Simulation summary

crystal & symmetry & case & theory & remark & result \\
\hline
HCdOCl & P63mc & F substituting for O, 1 in 8 & DFT (r2SCAN) & - & lattice parameter along the a axis 3.733 Å; c-axis lattice parameter 10.32 Å; avg. dopant–NN distance 0.998 Å; relative change in volume per atom 3.192 % \\
rhombohedral ordered Ge0.25Si0.75 & R-3m & neutral silicon antisite on the germanium site, supercell of 32 atoms, under silicon-rich conditions & PET-OMat-S (machine-learned potential) & - & defect formation enthalpy ΔHf 2.44 eV \\
monoclinic sodium azide (100) & - & 11.8 Å slab & DFT-PBEsol & - & theoretical E_gap 4.13 eV \\
monoclinic ordered Si0.5Ge0.5 & Cm & substitutional cobalt on the silicon site (site 4 of 6), with 16.7% cobalt & revPBE & doubtful & total spin moment per cell 0.222 Bohr magnetons; highest spin magnetic moment among all atomic sites 0.189 Bohr magnetons \\